{"formula": "AlIn2Ir2NiZr3", "sg": "Amm2", "xc": "DFT (r2SCAN)", "imaginary dielectric function ε_2 (interband only) at 3 eV": 16, "imaginary dielectric function ε_2 (interband only) at 5 eV": 11}
{"formula": "Ba3O5Sn", "sg": "I4/mcm", "xc": "hybrid DFT (HSE06)", "calculated band gap [eV]": 2.90}
{"formula": "AuMoTa", "sg": "P2_1/m", "xc": "DFT (r2SCAN)", "average Bader volume per Ta atom [Å³]": 14.6, "average Bader volume per Mo atom [Å³]": 17.0, "average Bader volume per Au atom [Å³]": 19.1}
{"formula": "BiMnPd4", "sg": "C2/m", "xc": "DFT (r2SCAN)", "absolute value of eQV_zz/h at the bismuth nucleus [MHz]": 43.5, "highest ν_NQR(Bi) [MHz]": 6.68}